Calculated properties

We ran LAK on r²SCAN geometries on an O atom (bonded to 1 In, 1 Ga and 1 Zn; to 1 In, 1 Ga and 2 Zn without the defect; 3.05 Å from the defect) at an O vacancy (charge +2; the missing O was bonded to 1 In and 2 Zn; nearest metals Zn at 1.9 Å, Zn at 2.3 Å, In at 2.4 Å, Zn at 3.3 Å and In at 3.3 Å) in a-InGaZnO4 model prepared by cooling at 270 K/ps (remark: such values missed their lab check; a learned potential made the glass) and found that its quadrupole coupling C_Q of ¹⁷O is -4.98 MHz.